Computed values

Fe6Co6PtNi in P4mm, +1.5% uniaxial strain along [100]; EAM (force field); energy relative to the unstrained cell: 0.581 meV/atom; uniaxial stress, positive in tension: 1.065 GPa
ordered Ge₀.₅Si₂.₅N₄ in I4̄, +1.5% biaxial strain in the (100) plane; DFT-r2SCAN; energy relative to the unstrained cell: 5.284 meV/atom; mean in-plane stress, positive in tension: 5.758 GPa
trigonal Li₂ZrF₆, +1% biaxial strain in the (0001) plane; SCAN; energy relative to the unstrained cell: -0.298 meV/atom; mean in-plane stress, positive in tension: 1.000 GPa
PtPd4 in R-3m, -1% uniaxial strain along [0001]; PET-OMat-S (machine-learned potential); energy relative to the unstrained cell: 0.928 meV/atom; uniaxial stress, positive in tension: -1.899 GPa
cubic BaZrO3 in Pm-3m, +1.5% shear strain between [001] and [110]; PET-OMAD-S (machine-learned potential); energy relative to the unstrained cell: 0.845 meV/atom; shear stress: 1.222 GPa
GeSi₂O₆ in C2, +4.5% shear strain between [100] and [010]; DFT-PBE; energy relative to the unstrained cell: 2.566 meV/atom; shear stress: 1.325 GPa
AlBNP in P-6m2, +1.5% biaxial strain in the (0001) plane, other dimensions held; PET-OMat-S+D3(BJ) (machine-learned potential); energy relative to the unstrained cell: 11.36 meV/atom; mean in-plane stress, positive in tension: 8.306 GPa
MnFeNi₆ in Fm3̄m, -1.5% biaxial strain in the (001) plane; MACE-MPA-0 (machine-learned potential); energy relative to the unstrained cell: 5.113 meV/atom; mean in-plane stress, positive in tension: -5.014 GPa
Cu₂CdSnO₄ in C2/m, +0.75% biaxial strain in the (001) plane; DFT-PBEsol; energy relative to the unstrained cell: 0.976 meV/atom; mean in-plane stress, positive in tension: 1.646 GPa
2H-WSe₂ in P6₃/mmc, +4.5% biaxial strain in the (0001) plane; PET-OMAD-S+D3(BJ) (machine-learned potential); energy relative to the unstrained cell: 56.22 meV/atom; mean in-plane stress, positive in tension: 9.871 GPa
ordered Ga₀.₅Al₀.₅N in P3m1, -3.6% biaxial strain in the (0001) plane, other dimensions held; PET-OMat-S (machine-learned potential); energy relative to the unstrained cell: 45.99 meV/atom; mean in-plane stress, positive in tension: -19.75 GPa
27R-SiC in R3m, +3.6% uniaxial strain along [1-100]; CHGNet 0.3.0 (machine-learned potential); energy relative to the unstrained cell: 7.189 meV/atom; uniaxial stress, positive in tension: 6.397 GPa
ordered HfTe₁.₅S₁.₅, atomically thin sheet, +2% biaxial strain in its plane; PET-MAD-S 1.6 (machine-learned potential); energy relative to the unstrained cell: 3.747 meV/atom; mean in-plane stress, positive in tension: 1.006 N/m
ordered W₀.₅Mo₁.₅N in Cm, -4.5% biaxial strain in the (001) plane, other dimensions held; DFT-r2SCAN (remark: doubtful); energy relative to the unstrained cell: 127.1 meV/atom
PdTiMoSe₆, atomically thin sheet, +2.4% biaxial strain in its plane; SevenNet-l3i5 (machine-learned potential); energy relative to the unstrained cell: 6.655 meV/atom; mean in-plane stress, positive in tension: 1.283 N/m
hcp Mg in P6₃/mmc, -1.6% biaxial strain in the (11-20) plane; EAM (force field); energy relative to the unstrained cell: 2.472 meV/atom; mean in-plane stress, positive in tension: -1.070 GPa
GaAlAsBi in I2₁2₁2₁, -1% biaxial strain in the (001) plane; DFT (LDA); energy relative to the unstrained cell: 1.514 meV/atom; mean in-plane stress, positive in tension: -0.943 GPa
TiS2 in P-3m1, +3% biaxial strain in the (0001) plane, other dimensions held; PBE+D3(BJ); energy relative to the unstrained cell: 15.62 meV/atom; mean in-plane stress, positive in tension: 4.742 GPa
CuAl5 in P-3m1, -4.5% uniaxial strain along [0001], other dimensions held; EAM (force field); energy relative to the unstrained cell: 11.23 meV/atom; uniaxial stress, positive in tension: -5.069 GPa
NaAuC₂N₂ in R3̄, +0.5% biaxial strain in the (0001) plane; DFT-PBEsol; energy relative to the unstrained cell: 0.011 meV/atom; mean in-plane stress, positive in tension: 0.152 GPa
w-BN in P63mc, +1.5% uniaxial strain along [0001], other dimensions held; DFT-PBEsol; energy relative to the unstrained cell: 4.120 meV/atom; uniaxial stress, positive in tension: 14.87 GPa
ordered Sn₀.₅Ge₀.₅Te in P4/mmm, +3% biaxial strain in the (001) plane, other dimensions held; DFT-r2SCAN; energy relative to the unstrained cell: 20.59 meV/atom; mean in-plane stress, positive in tension: 3.509 GPa
BaSrTi₂O₆ in P4mm, +2% biaxial strain in the (110) plane; PET-OMAD-S (machine-learned potential); energy relative to the unstrained cell: 7.810 meV/atom; mean in-plane stress, positive in tension: 4.933 GPa
MnFe₂PdB₂ in Cmm2, +2% biaxial strain in the (100) plane; PET-OMat-S (machine-learned potential); energy relative to the unstrained cell: 7.579 meV/atom; mean in-plane stress, positive in tension: 6.061 GPa